crystal, system, theory, remark, result
dangling bond of O3≡Si• type near the Si(110)/SiO₂ interface, "4.3 Å into the amorphous SiO2 from interface 2, total charge 0, reaction: Si• + H2O → Si-OH + H", r²SCAN+rVV10, one path at one site in one model; an end point may not be fully relaxed; the path dips below its end; not checked against measurements, ΔE_rxn -0.45 eV
N vacancy with added O near the interface of Si₃N₄ on the polar faces of GaN, depth 1.4 Å in a-Si₃N₄ from interface 2 with the N face (0001̄) of GaN, TASK, one site in one model; shallow levels aren't counted, stable charge state at the VBM of GaN 1 e; lowest-energy charge state with the Fermi level at the GaN CBM -1 e
amorphous SiBCN network in which 8% of the atoms are hydrogen (simulation cell Si₂₈B₂₄N₅₄C₈H₁₀), "reaction B-C + CH3OH → B-OCH3 + H-C of one molecule with one B-C bond, at one 1.6 Å bond picked as typical, with the attacked B bonded to 2 N and 1 C, and the leaving C to 4 B at angles of 108°, 118° and 119° to the bond, before the molecule comes", r²SCAN+rVV10, the glass is a bond-switching model, Bader effective charge of the B being attacked 2.16 e; Bader charge q(C) of the leaving atom -2.48 e
hydroxylated (0001) surface of α-Al₂O₃ with a bridging OH density of 15.3 nm⁻², "Fe atom (in C4FeO4; bonded to 4 C, and to O of the surface) of the adsorbed product of the step Fe(CO)5 → Fe(CO)4* + CO, surface concentration Γ = 0.73 nm⁻²", r²SCAN ΔSCF on r²SCAN+rVV10 geometries, "not checked against measurements; the product may have lower forms; less sure, as electrons probably drifted into a level that the hole pulls down; less sure for a transition metal in a compound", "XPS chemical shift of Fe 2p3/2 vs. Fe bonded to 5 C in Fe(CO)₅(g) -2.64 eV; electronic relaxation part of the iron 2p3/2 XPS shift, referenced to Fe attached to 5 C in Fe(CO)₅ vapour -0.87 eV"
a 4-atom Bi cluster on bare InP(110), lowest heaped or upright form, r²SCAN+rVV10, -, "r_min(Bi-Bi) within the cluster 3.01 angstrom; distance to the nearest surface P atom 2.59 angstrom; net atomic charge summed over the cluster, Bader method 0.32 e; sum of the Hirshfeld spin moments of the cluster atoms 0.0 μ_B; adhesion energy of the cluster to the support, without cluster relaxation energy (positive = attractive) 4.38 eV"
Sr/Zr co-doped rocksalt GaN with 4.17% Sr and 4.17% Zr on the cation sites, "relaxed lattice parameters and positions (zero stress), one Ga₄₄Sr₂Zr₂N₄₈ SQS, no configurational averaging", r²SCAN+rVV10, not checked against measurements, cell length a 4.285 angstrom
"hydroxylated monoclinic HfO2(-111), with 2.3 terminal OH, 2.3 bridging OH and 2.3 H2O per nm²", "reaction O-H* + MoO2Cl2 → O-MoO2Cl* + HCl (first ligand exchange), 1.31 nm² cell", HSE06-D3(BJ)//r²SCAN+rVV10, r2SCAN+rVV10 missed its lab check on barriers; other bonds change too; the saddle covers only part of the step, "E(TS) − E(adsorbed reactants) 0.66 eV; transition-state energy relative to the separated reactants -1.60 eV; reverse activation barrier from an intermediate 0.89 eV; overall barrier for reaction and desorption, taken as the largest uphill energy difference from any earlier to any later state 0.98 eV"
diffusion of the interstitial O along the Σ5 (310)[001] symmetric tilt grain boundary in fluorite CoSi2, -, DFT (r2SCAN), not checked against measurements, E_seg relative to the same defect in bulk CoSi₂ (negative = bound) -1.50 eV